Computed values

1. Mn-Co compound MnCo (Pmma, orthorhombic): HSE06 mean density of states in a window of roughly ±0.2 eV centred on E_F 0.446 states/eV per atom, mean Fermi velocity ⟨v_F⟩ 5.622 10⁵ m/s
2. Y3IrO (Cmcm): r2SCAN mean density of states in a window of roughly ±0.2 eV centred on E_F 0.579 states/eV per atom
3. Ba-Sr-Au compound BaSrAu4 (Immm, orthorhombic), (1 0 0) face, thickness t = 7.1 Å: r2SCAN+SOC mean density of states in a window of roughly ±0.2 eV centred on E_F 0.285 states/eV per atom
4. Sc3S2 (R-3m): PBEsol mean density of states in a window of roughly ±0.2 eV centred on E_F 0.956 states/eV per atom, G_H 47.96 GPa, polycrystalline Young's modulus (Hill) 122.0 GPa, elastic stiffness coefficient c11 160.6 GPa, elastic stiffness coefficient c12 35.24 GPa, elastic stiffness coefficient c13 64.36 GPa
5. V-Mo compound V2Mo5 (C2/m, monoclinic): HSE06 mean density of states in a window of roughly ±0.2 eV centred on E_F 0.435 states/eV per atom
6. Nb3B4 (niobium boride) (Immm, orthorhombic), (1 0 0) face, thickness t = 7.8 Å: WC mean density of states in a window of roughly ±0.2 eV centred on E_F 0.304 states/eV per atom
7. Ti3Fe2Ga (P4/mmm): PBEsol mean density of states in a window of roughly ±0.2 eV centred on E_F 0.683 states/eV per atom, G_H 71.87 GPa, polycrystalline Young's modulus (Hill) 189.1 GPa, elastic stiffness coefficient c11 302.9 GPa, elastic stiffness coefficient c12 82.11 GPa, elastic stiffness coefficient c13 145.6 GPa
8. Ta-W compound Ta2W (Cmcm, orthorhombic), (1 1 0) face, thickness t = 9.4 Å: r2SCAN+SOC mean density of states in a window of roughly ±0.2 eV centred on E_F 0.920 states/eV per atom
9. Sr-Ca-Mg-Ga compound SrCa2Mg2Ga2 (R-3m, rhombohedral), (11-20) face, thickness t = 12.1 Å: HSE06 mean density of states in a window of roughly ±0.2 eV centred on E_F 0.446 states/eV per atom
10. NbNiSi (niobium nickel silicide) (Pnma, orthorhombic), (0 0 1) face, thickness t = 7.0 Å: vdW-DF-cx mean density of states in a window of roughly ±0.2 eV centred on E_F 0.969 states/eV per atom
11. Ta-Nb-Mo compound Ta4Nb4Mo, (110)-oriented slab, thickness: approx. 14 Å, indexing: ordered cell, substitution: V for outermost Nb: HSE06 mean density of states in a window of roughly ±0.2 eV centred on E_F 1.072 states/eV per atom
12. BaFeP (barium iron phosphide) (P4/nmm, tetragonal): r2SCAN+SOC mean density of states in a window of roughly ±0.2 eV centred on E_F 0.715 states/eV per atom
13. Ta-W-Mo compound Ta3WMo (C2/m, monoclinic), (0 1 0) face, thickness t = 6.8 Å: vdW-DF2 mean density of states in a window of roughly ±0.2 eV centred on E_F 1.011 states/eV per atom
14. MgSc2Ir, (110) film, about 9 Å thick (on the ordered crystal's own axes), with Co for the outermost Ir: r2SCAN mean density of states in a window of roughly ±0.2 eV centred on E_F 0.770 states/eV per atom
15. La-Ni-Cu-Ga compound LaNiCuGa (R3m, rhombohedral), (11-20) face, thickness t = 8.4 Å: r2SCAN+rVV10 mean density of states in a window of roughly ±0.2 eV centred on E_F 0.727 states/eV per atom
16. TaNbC (tantalum niobium carbide) (P3m1, trigonal): optB86b-vdW mean density of states in a window of roughly ±0.2 eV centred on E_F 0.292 states/eV per atom
17. Ir-Al compound IrAl3 (Cmcm, orthorhombic), (0 1 0) face, thickness t = 9.5 Å: r2SCAN+rVV10 mean density of states in a window of roughly ±0.2 eV centred on E_F 0.406 states/eV per atom
18. AlB2-type ZrB2 (10-11) (P6/mmm, hexagonal), thickness t = 12.9 Å: PBEsol mean density of states in a window of roughly ±0.2 eV centred on E_F 0.222 states/eV per atom
19. Ni3Cu7 (C2/m): r2SCAN+rVV10 mean density of states in a window of roughly ±0.2 eV centred on E_F 0.578 states/eV per atom
20. Td-WTe2, 2D form, 2-layer: rVV10 mean density of states in a window of roughly ±0.2 eV centred on E_F 0.190 states/eV per atom
21. Nb5Te (niobium telluride) (Cmmm, orthorhombic): TASK mean density of states in a window of roughly ±0.2 eV centred on E_F 0.581 states/eV per atom
22. Mg4Co (C2/c), (001) surface, 7.8 Å film: r2SCAN mean density of states in a window of roughly ±0.2 eV centred on E_F 0.456 states/eV per atom, spin polarization near the Fermi level -5.48 %, largest single-site spin moment (m_max) 1.360 μB
23. Mg-Sc-Pt compound MgSc5Pt4 (P4/mmm, tetragonal), (1 1 0) face, thickness t = 9.4 Å: r2SCAN (remark: doubtful) mean density of states in a window of roughly ±0.2 eV centred on E_F 0.622 states/eV per atom
24. Sc4FeGa, (010) film, about 12 Å thick (on the ordered crystal's own axes), with Hf for the outermost Sc: PBEsol mean density of states in a window of roughly ±0.2 eV centred on E_F 1.045 states/eV per atom